{"compound": "bare Si(100), with buckled dimers (p(2×2))", "system": "etch step NF3(g) → F (on 1 Si) + NF2 (on 1 Si) (NF3 breaking its N-F bond), 1.18 nm² cell", "method": "r²SCAN+rVV10", "interatomic F-N distance in the activated complex (bond cleaved by the reaction) [Å]": 1.55, "ω_imag at the TS, lower bound on its absolute value [1/cm]": 420}